## rutile SnO2 [P42/mnm], Co on Sn's site, charge -1, spin 2, about D2h symmetry, nucleus: Sn with 6 O at 2.05 to 2.09 Å, 3.68 Å from the atom with the most spin, mean of 4 alike
PBEsol on HSE06 geometries results
remark: the isotropic part lacks core polarization
isotropic ¹¹⁹Sn hyperfine coupling a: -31.1 MHz
axial ¹¹⁹Sn hyperfine coupling b (A∥ = a + 2b): -1.65 MHz